gaseous MnCp(CO)(NH3)⁺, sextet, cation of: ammine(carbonyl)(cyclopentadienyl)manganese; ωB97X-D3(BJ) (remark: a ground state's spin is unsure); zero-point energy 3.510 eV
gaseous CrCp(CO)2(NO)⁺, doublet, cation of: dicarbonyl(cyclopentadienyl)(nitrosyl)chromium; ωB97X-D3(BJ); zero-point energy 3.010 eV
gaseous Y(OH)(OEt)2, name: diethoxo(hydroxo)yttrium; ωB97X-D3(BJ); zero-point energy 4.141 eV
gaseous Se(NEtMe)2, name: bis(ethylmethylamido)selenium; ωB97X-D3(BJ); zero-point energy 6.074 eV
gaseous CoCp(chd)⁺, doublet, cation of: (1,3-cyclohexadiene)(cyclopentadienyl)cobalt; ωB97X-D3(BJ); zero-point energy 5.784 eV
gaseous La(NH2)(OiPr)2⁻, doublet, anion of: amidodiisopropoxolanthanum; ωB97X-D3(BJ); zero-point energy 5.905 eV
gaseous Y(NH2)(NMe2)2⁻, doublet, anion of: amidobis(dimethylamido)yttrium; ωB97X-D3(BJ); zero-point energy 5.000 eV
gaseous MgPh2, name: diphenylmagnesium; ωB97X-D3(BJ); zero-point energy 4.940 eV